{"compound": "O9 Sr3 Ta1 Ti2", "space_group": "P-3m1, No. 164", "system": "neutral Vac_O defect (next to 2 Ti), 30 atoms per supercell, pure elements as reference", "method": "SevenNet-0 (machine-learned potential)", "defect formation enthalpy ΔHf [eV]": 5.8}
{"compound": "MnFe2B", "space_group": "I-4", "system": "(100) surface, 8.3 Å film", "method": "GGA-PBEsol", "remark": "doubtful", "net spin moment [μB per atom]": 0.6}
{"compound": "Ca2 Mg1 S1 Te2", "space_group": "Immm, No. 71", "method": "DSH", "calculated energy gap [eV]": 3.2}
{"compound": "6H-silicon carbide", "space_group": "P6_3mc, No. 186", "system": "Ge_C defect (site 1 of 3), 16.7% Ge-doped", "method": "HSE06 hybrid DFT", "calculated gap between the highest occupied and lowest unoccupied levels [eV]": 0.000}
{"compound": "Ca2 Pd1 Pt3 Si4", "space_group": "C222, No. 21", "system": "neutral Pd_Pt defect (4-fold site), 30 atoms per supercell, pure elements as reference", "method": "SCAN+rVV10", "remark": "doubtful: it includes the strain energy of another functional's geometry", "defect formation enthalpy ΔHf [eV]": 0.6}
{"compound": "Mg4PtPdGe2", "system": "(11-20) film, about 9 Å thick, with Zn for the outermost Mg", "method": "HSE06 hybrid DFT", "calculated energy gap [eV]": 0.0}
{"compound": "W3Mo2S5Se5", "space_group": "Cm", "method": "rVV10", "calculated energy gap [eV]": 0.9}
{"compound": "H2 O3 V1", "space_group": "C2/c, No. 15", "system": "Ta_V defect, 25% Ta-doped", "method": "HSE06+D3(BJ)", "calculated gap between the highest occupied and lowest unoccupied levels [eV]": 0.000, "net spin magnetisation per cell [μB]": 4, "largest local magnetic moment (spin contribution) [μB]": 1.124}
{"compound": "NbWTe4", "space_group": "P-3m1", "system": "Ta substituting for W, 1 in 6", "method": "HSE06 hybrid DFT", "average DOS within approximately ±0.4 eV of the Fermi level [states/eV per atom]": 0.460}
{"compound": "Al1 Cd1 Sb1 Se1", "space_group": "R3m, No. 160", "system": "(11-20) face, 15.2 Å thin film", "method": "HSE06 hybrid DFT", "ionisation energy [eV]": 5.5}
{"compound": "LaSeCl", "space_group": "Pnma", "system": "(100) surface, 15.0 Å film", "method": "HSE06 hybrid DFT", "conduction band minimum below the vacuum level [eV]": 4.3}
{"compound": "In1 Sn4 Sr1", "space_group": "Immm, No. 71", "system": "neutral Vac_Sr defect, 24 atoms per supercell, pure elements as reference", "method": "HSE06 hybrid DFT", "remark": "doubtful: it includes the strain energy of another functional's geometry", "defect formation enthalpy ΔHf [eV]": 2.8}
{"compound": "Cu1 Ge6 Y2", "space_group": "Amm2, No. 38", "system": "(010) face, 8.0 Å thin film", "method": "PET-OMAD-S (machine-learned potential)", "γ_surf [J m-2]": 1.0}
{"compound": "C1 Mo1 Ti1", "system": "slab model of the (11-20) surface, thickness of about 8 Å, with substitution of the outermost Ti by Hf", "method": "HSE06 hybrid DFT", "calculated energy gap [eV]": 0.0}
{"compound": "ordered In0.5Ga0.5As", "space_group": "R-3m, No. 166", "system": "(11-20) face, 5.8 Å thin film", "method": "r2SCAN meta-GGA", "γ_surf [J m-2]": 0.6}
{"compound": "LaCoSi3", "space_group": "I4mm", "method": "GGA-PBEsol", "average DOS within approximately ±0.4 eV of the Fermi level [states/eV per atom]": 0.369}
{"compound": "TaRh2Zn", "space_group": "I4/mmm", "system": "(100) surface, 10.2 Å film", "method": "HISS+SOC", "workfunction [eV]": 4.5}
{"compound": "Cs1 Rb1 Te3", "space_group": "Cc, No. 9", "system": "neutral Cs_Rb defect, 30 atoms per supercell", "method": "GGA-PBEsol", "mean radial shift ⟨Δr⟩ of the defect's first neighbours (negative if inward) [Å]": 0.048, "largest displacement of a host atom [Å]": 0.066}
{"compound": "gadolinium monosilicide", "space_group": "Pnma, No. 62", "system": "(010) face, 7.7 Å thin film", "method": "r2SCAN meta-GGA", "calculated energy gap [eV]": 0.0}
{"compound": "Hf2 Ni12 Si7", "space_group": "P-3, No. 147", "system": "Ge_Si defect (6-fold site), substitution level 1/14", "method": "r2SCAN meta-GGA", "lattice parameter a [Å]": 9.170, "lattice parameter c [Å]": 3.514, "average bond length at the dopant site (6 nearest neighbors) [Å]": 2.323, "volume change per atom [%]": 0.521}
{"compound": "Mo2 V2 W1", "space_group": "R-3m, No. 166", "system": "(10-11) face, 3.6 Å thin film", "method": "HSE06 hybrid DFT", "workfunction [eV]": 3.7}
{"compound": "In3 N1 Sb2", "space_group": "I-4m2, No. 119", "system": "(100) face, 8.4 Å thin film", "method": "HISS+SOC", "remark": "doubtful: it includes the strain energy of another functional's geometry", "γ_surf [J m-2]": 0.3}
{"compound": "Ga3TeSeS", "space_group": "Cm", "method": "PBEsol+D3(BJ)", "calculated energy gap [eV]": 0.9}
{"compound": "Sr2MgPt4Ga3", "space_group": "P-4m2", "method": "HSE06 hybrid DFT", "average DOS within approximately ±0.4 eV of the Fermi level [states/eV per atom]": 0.366}